First-principles data

| Compound | Symmetry | Case | Method | Remark | Result | measured |
|---|---|---|---|---|---|---|
| Ga2SeTe | - | sheet, isotropic in-plane strain of +0.5% | hybrid DFT (HSE06) | - | theoretical band gap 1.98 eV | - |
| Al2Ga3Sb5 | R3m | - | DFT (PBE) | - | density 4.816 g/cm³; mean distance to the nearest neighbour 2.691 Å; lattice constant a 4.401 Å; lattice constant c 53.77 Å; mean distance from the Sb site to its 4 nearest neighbours 2.693 Å | - |
| calcium fluoride | Fm-3m | strained +6.75% in shear between [001] and [110] | revPBE | - | static permittivity 10.2 | unstrained CaF2 (Fm-3m): static permittivity = 6.76 (at 0.1 MHz) |
| mikasaite (Fe2O12S3) | - | (0001) in-plane biaxial strain of +1% | MACE-MPA-0 (machine-learned potential) | - | energy relative to the unstrained cell 0.599 meV/atom; mean in-plane stress, positive in tension 0.704 GPa | - |
| AlInO3 | R32 | uniaxial ε_[0001] = +2.25%, ε⊥ = 0 | DFT (r2SCAN) | - | mean electron mass 0.28 electron masses | - |
| CdGeN2 | P3m1 | - | DFT (PBEsol) | - | volume 13.4 Å³ per atom | - |
| N2NbV | P321 | using the TaNbN2 cell parameters | DFT (PBEsol) | - | mean distance to the nearest neighbour 2.042 Å; mean distance from the V site to its first shell of neighbours 2.122 Å | - |
| S2TeZn3 | I-4m2 | (001) in-plane biaxial strain of -3% | DFT (r2SCAN) | - | lowest optical phonon at the zone centre (negative if imaginary) 60.40 cm⁻¹ | - |
| Cu2Ru4Ta3Ti3 | P-3m1 | (0001) plane strained biaxially by +2.4%, remaining dimensions unchanged | DFT (r2SCAN) | - | mean in-plane stress, positive in tension 10.70 GPa | - |
| Pt3Sn2Zn3 | Pmm2 | - | PET-OMat-S (machine-learned potential) | without LO-TO splitting | top optical phonon 224 cm⁻¹ | - |
| ScInN2 | R-3m | -0.75% uniaxial strain along [0001] | DFT (PBEsol) | - | lattice constant a 3.254 Å; lattice constant c 15.43 Å; density 6.612 g/cm³; mean distance to the nearest neighbour 2.258 Å; shortest distance from N to its first shell of neighbours 2.239 Å; longest distance from N to its first shell of neighbours 2.316 Å | - |
| AlBi2Cl2Nb | P2/m | - | PBE+D3(BJ) | - | volume 24.6 Å³ per atom | - |